Calculated properties

Q: What does r²SCAN+rVV10 give for Na₂CaZrSe₄ [P2/m]?
A: The hole mass along the b-axis is 0.26 m0, the mh* (4° from a) is 0.86 m0 and the hole effective mass at 4° from the c* axis is 5.5 m0.

Task: estimate the HSE06 result for CaV₂O(PO₄)₂ [Pnma].
Answer: maximum magnitude of the atomic-sphere moment μ(V) 1.59 μ_B

Q: What does r²SCAN give for Ca₂AcCuS₄ [Cmcm]?
A: The VB1–VB2 splitting is 0.01 eV.

Q: What does r²SCAN give for Cs4NaAg3F12 [I4/mmm]?
A: The energy separation to the next valence band of the same spin is 0.24 eV.

Task: estimate the r²SCAN+rVV10 result for C₂₀H₈N₂S₄ [P2₁].
Answer: nearest-neighbour C–H distance 1.08 angstrom, nearest-neighbour C–N distance 1.33 angstrom, nearest-neighbour spacing d(C–C) 1.36 angstrom and nearest-neighbour C–S distance 1.72 angstrom

Q: What does r²SCAN give for La2CoSn2 [C2/m]?
A: The average Bader volume per La atom is 25.3 Å³, the average Bader volume per Co atom is 21.0 Å³ and the average Bader volume per Sn atom is 33.0 Å³.

Task: estimate the r²SCAN result for Ti₃NbAl₂N₂ [P3m1].
Answer: computed band-gap energy 0.00 eV

Q: What does r²SCAN shifted to the HSE06 gap give for TlAlF4 [I4/mcm]?
A: The photon energy at which the direct absorption coefficient reaches 1 μm⁻¹ is 5.46 eV, the computed E_onset − Eg is 0.05 eV, the photon energy at which the direct absorption coefficient reaches 10 μm⁻¹ is 5.53 eV, the direct optical absorption coefficient α at λ = 589 nm is 0.00 per μm and the η_max of an ideal 0.5 μm thick solar cell (direct transitions only) is 0.0 %.